DFT results

GaSb(110) clean surface, reaction Al(CH3)3(g) → Al(CH3)2* + CH3* (dissociative adsorption; Al(CH3)2 goes to the Sb atom and CH3 to the Ga atom) at two bonded surface atoms (bare Ga and bare Sb), in-plane supercell area 1.58 nm² by transition-state theory on HSE06-D3(BJ)//r2SCAN+rVV10 (remark: r2SCAN+rVV10 missed its lab check on barriers) => log10 of the gas-surface reaction rate in s⁻¹ per free site at a reactant gas pressure of 1 Torr and 550 °C 4.6, log10 of the gas-surface reaction rate in s⁻¹ per free site at a reactant gas pressure of 1 Torr and 700 °C 3.9, log10 k_ads→TS (k in s⁻¹) at 400 °C 11.6, log10 k_ads→TS (k in s⁻¹) at 550 °C 11.8, log10 k_ads→TS (k in s⁻¹) at 700 °C 11.9
Ge(110), with one H on each top Ge atom, etch step (*Ge)(*GeH)2GeCl + HCl(g) → (*GeH)2GeCl2 + *GeH (HCl breaking the Ge-Ge back bond), 1.36 nm² cell by transition-state theory on rev-vdW-DF2//r2SCAN+rVV10 (remark: r2SCAN+rVV10 missed its lab check on barriers) => log₁₀[r(1 Torr, 25 °C)/s⁻¹] for reaction from the gas phase (r per free site) -21.6, log₁₀[r(1 Torr, 250 °C)/s⁻¹] for reaction from the gas phase (r per free site) -10.8, log₁₀[r(1 Torr, 600 °C)/s⁻¹] for reaction from the gas phase (r per free site) -4.9, log10 of the elementary-step rate constant in s⁻¹ from the adsorbed state at T = 25 °C -16.0, log10 of the elementary-step rate constant in s⁻¹ from the adsorbed state at T = 250 °C -3.9
cubic indium sesquioxide, O–Sn complex (O_i–Sn_In), energetically preferred configuration in each charge state by DFT-r2SCAN (remark: not checked against measurements) => lowest principal elastic dipole moment at charge +1 and EF = Ev (positive sign: defect expands the lattice) 3.2 eV, elastic dipole P_mid (intermediate eigenvalue, positive for outward expansion of the crystal), charge +1, EF = VBM 6.5 eV, maximum eigenvalue of the elastic dipole tensor Pij for q = +1 and EF = E_VBM (positive = expansive) 11.5 eV
AuAl2 in Fm-3m, Be migration by the vacancy mechanism, on Al's site, paired with a vacancy of Al by DFT-r2SCAN => beryllium Bader net charge in the minimum-energy state 1.49 e, local magnetic moment on Be in the most stable configuration 0 μ_B, defect relaxation volume in the ground state -7.4 Å3, shortest Be-Au distance in the lowest-energy state 2.48 Å, shortest Be-Al distance in the lowest-energy state 2.84 Å